DFT results

Crystal & Case & Method & Remark & Thermochemical threshold Eth(0 K) [eV] \\
\hline
the gas-phase dissociative ionization e⁻ + Te(OH)(OEt) → Te(OH) + OEt⁺ (rearranged) + 2 e⁻ & - & r2SCAN-D4//ωB97X-D3(BJ) & not checked against measurements & 8.61 \\
gas-phase ion-pair formation e⁻ + MeCpH → C5H5⁺ (SMILES [C]1=CC=CC1) + CH3⁻ + e⁻ & parent molecule: 1-methylcyclopentadiene & PBE0-D3(BJ)//ωB97X-D3(BJ) & not checked against measurements; a ground state's spin is unsure & 12.99 \\